compound; space group; system; theory; calculated largest gap near EF [eV]; calculated HOMO-LUMO gap [eV]
rhombohedral AlInCdO4; R3m, no. 160; gallium incorporated on the aluminum sublattice (Ga_Al), 1 of 4 replaced; HSE06@PBE; 2.325; 2.325
RhAlO3; P63/mmc; -; hybrid DFT (HSE06); 3.849; 3.849